First-principles data

At the PET-OMat-S (machine-learned potential) level, SrCdF4 (Cmcm) (remark: without LO-TO splitting) shows a highest optical phonon frequency at Γ of 526 cm-1.
At the LAK level, tetragonal TaPt₂Cu (P4/mmm) shows a mean density of states in a window of roughly ±0.2 eV centred on EF of 0.515 states/eV per atom and an avg. Fermi velocity vF of 5.489 10⁵ m/s.
Measurements on Mn3Ge (I4/mmm) find an ordered moment of 3.3 μB (D0_22, for Mn, 298 K, composition Mn3.4Ge, site I, alternative solution). At the r2SCAN level, tetragonal Mn₃Ge (I4/mmm) shows a mean density of states in a window of roughly ±0.2 eV centred on EF of 0.533 states/eV per atom, an avg. Fermi velocity vF of 3.278 10⁵ m/s, a near-EF spin polarization of -36.94 % and a largest on-site spin moment of 3.660 μB.
According to r²SCAN+rVV10, rhombohedral CrSiSe₃ (R-3) has a largest on-site spin moment of 3.169 μB.
According to rev-vdW-DF2, monoclinic Hf₂SnSe₄Te₂ (C2/m) (fixed Hf₂TiSe₄Te₂ cell) has a mean density of states in a window of roughly ±0.2 eV centred on EF of 0.255 states/eV per atom.
At the PBEsol level, rhombohedral Sc₂InO (R-3m) shows a formation energy from the elements of -1.78 eV per atom.
At the PBEsol level, SrCaOsH6 (F-43m) shows a conduction-band effective mass of 0.70 m0.
According to PBEsol, orthorhombic VNb₂TaSi₄ (Pmmm) (at p = 12 GPa) has a mean density of states in a window of roughly ±0.2 eV centred on EF of 0.550 states/eV per atom.